the Hf-Zn-In compound Hf₆ZnIn₂ in #189 was studied in r2SCAN, where its 400–700 nm absorption cross section per volume of a sphere in water in the small-particle limit equals 19 μm²/μm³ and its 700–1350 nm absorption cross section per volume of a sphere in water in the small-particle limit equals 5.6 μm²/μm³. Within r2SCAN, Ta3Co4B7 in Cmcm is found to have a DOS(E_F) (with SOC) of 0.36 per eV per atom and an E_coh (SOC) of 6.60 eV/atom. Within r²SCAN+rVV10, cesium promethium cadmium telluride (CsPmCdTe₃) in #63 is found to have an effective mass of holes in the a direction of 0.21 mₑ, a hole effective mass along c of 1.4 mₑ and a m_h* along b of 1.9 mₑ. the La-Ir-Sn compound La₃Ir₂Sn₄ in #12 was studied in r2SCAN, where its average QTAIM atomic volume of La equals 24.0 Å3, its average QTAIM atomic volume of Ir equals 25.3 Å3 and its average QTAIM atomic volume of Sn equals 28.4 Å3.